## melt-quenched amorphous InGaZnO₄ (quench rate 270 K/ps), In atom (neighbours O at 2.04, 2.09, 2.12 and 2.20 Å; nearest metal Ga at 3.26 Å; 2.16 Å from the defect) with the most spin in its sphere at an O vacancy (charge +1; the missing O was bonded to 2 In and 2 Zn; nearest metals Zn at 1.9 Å, In at 2.2 Å, In at 2.3 Å, Zn at 2.5 Å and Zn at 3.2 Å)
r2SCAN meta-GGA results
remark: a learned potential made the glass; this form is never the stable one in HSE06
net s spin on the atom (in its PAW sphere): 0.051 electrons
net p spin on the atom (in its PAW sphere): 0.028 electrons
net d spin on the atom (in its PAW sphere): 0.007 electrons

## hydrogen interstitial defect in amorphous In-Ga-Zn oxide of metal composition In:Ga:Zn = 2:1:3, 162-atom model no. 1
HSE06 (relaxed in HSE06) results
remark: a learned potential made the glass; not checked against measurements; the RPA puts such levels lower in energy
transition level below conduction band (+1/-1, between each charge's most stable site, counting only the hydride at -1): -1.03 eV
transition level below conduction band (+1/-1, between each charge's most stable site): -0.88 eV